DFT results

Li2Si2O5 (Ccc2)
functional: PBEsol
crystal density: 2.43 g/cc
experiment: density 2.454 g/cm³ (orthorhombic)

Fe₂GeO₅ (C2/c)
functional: r2SCAN+U
crystal density: 5.44 g/cc
decomposition energy (negative if stable): 20 meV atom⁻¹

La₂ThSnTe₃ (Cc)
functional: r2SCAN+rVV10
crystal density: 7.62 g/cc
decomposition energy (negative if stable): 57 meV atom⁻¹
E_coh: 5.18 eV atom⁻¹
electronic density of states at the Fermi level N(EF): 0.03 per eV per atom

SrMnN2 (I-42d)
functional: PBEsol
crystal density: 5.31 g/cc
electronic density of states at the Fermi level N(EF): 0.47 per eV per atom

MoAlB MAB phase (Cmcm)
functional: r²SCAN
crystal density: 6.41 g/cc
E_coh: 5.62 eV atom⁻¹
electronic density of states at the Fermi level N(EF): 0.216 per eV per atom
experiment: density 6.373 g/cm³

Fe₃(PO₄)₂ (P2₁/c)
functional: r2SCAN+U
crystal density: 3.53 g/cc
decomposition energy (negative if stable): 17 meV atom⁻¹
experiment: density 3.94 g/cm³ (sarcopside, calculated from X-ray cell)

PbF₄ (C2/c)
functional: PBE
crystal density: 3.77 g/cc
decomposition energy (negative if stable): 22 meV atom⁻¹
E_coh: 3.32 eV atom⁻¹
experiment: PbF4 (I4/mmm): density 6.7 g/cm³, cohesive energy 3.02 eV per atom (heats of formation)

RbCdSb (P-6m2)
functional: r2SCAN+rVV10
crystal density: 4.80 g/cc
decomposition energy (negative if stable): 27 meV atom⁻¹
E_coh: 2.13 eV atom⁻¹

K₃TaS₄ (Cmc2₁)
functional: PBE
crystal density: 2.89 g/cc
decomposition energy (negative if stable): 16 meV atom⁻¹
E_coh: 4.15 eV atom⁻¹

Hf₆O₉N₂ (P1)
functional: PBE
crystal density: 9.68 g/cc
E_coh: 7.58 eV atom⁻¹

K2SO4 (P63mc)
functional: r²SCAN
crystal density: 2.46 g/cc
decomposition energy (negative if stable): 42 meV atom⁻¹
E_coh: 4.27 eV atom⁻¹
experiment: K2SO4 (Pnma): density 2.662 g/cm³ (specific gravity)

RbFeO₂ (P2₁2₁2₁)
functional: r²SCAN
crystal density: 4.27 g/cc
decomposition energy (negative if stable): -102 meV atom⁻¹
E_coh: 4.56 eV atom⁻¹